{"compound": "Cu2SiSe4", "space_group": "I-42m", "method": "r2SCAN", "enthalpy of formation [eV per atom]": -0.29}
{"compound": "CaYPdPt", "space_group": "Amm2", "method": "r2SCAN", "enthalpy of formation [eV per atom]": -0.99}
{"compound": "matlockite-type BaClF", "space_group": "P4/nmm", "method": "r2SCAN", "enthalpy of formation [eV per atom]": -3.64}
{"compound": "Sc6MnIr5", "space_group": "Cmmm", "method": "r2SCAN", "enthalpy of formation [eV per atom]": -0.95}
{"compound": "Ti3Ni7As4", "space_group": "C2/m", "method": "r2SCAN", "enthalpy of formation [eV per atom]": -0.59}
{"compound": "ScPd4Sn", "space_group": "C2/m", "method": "r2SCAN", "enthalpy of formation [eV per atom]": -0.70}
{"compound": "NbIr3Al2", "space_group": "P4/mmm", "method": "r2SCAN", "enthalpy of formation [eV per atom]": -0.94}
{"compound": "Fr6I2Br3", "space_group": "C2/m", "method": "r2SCAN+rVV10", "enthalpy of formation [eV per atom]": -1.65}
{"compound": "NdCo9Si2", "space_group": "I4_1/amd", "method": "r2SCAN", "enthalpy of formation [eV per atom]": -0.19}
{"compound": "MnRhO4", "space_group": "Cmmm", "method": "r2SCAN+U", "enthalpy of formation [eV per atom]": -1.41}
{"compound": "Fe4(PO4)3", "space_group": "C2/c", "method": "r2SCAN+U", "enthalpy of formation [eV per atom]": -2.16}
{"compound": "Ce2NiB10", "space_group": "Pbam", "method": "r2SCAN", "enthalpy of formation [eV per atom]": -0.62}
{"compound": "BaCeAgTe2Se", "space_group": "Cmcm", "method": "r2SCAN+rVV10", "enthalpy of formation [eV per atom]": -1.62}
{"compound": "Ga", "space_group": "P-1", "method": "r2SCAN", "enthalpy of formation [eV per atom]": 0.09}
{"compound": "MnPd2Zn", "space_group": "Pmmm", "method": "r2SCAN", "enthalpy of formation [eV per atom]": -0.56}
{"compound": "Fe3Al4", "space_group": "I4/mmm", "method": "r2SCAN", "enthalpy of formation [eV per atom]": -0.20}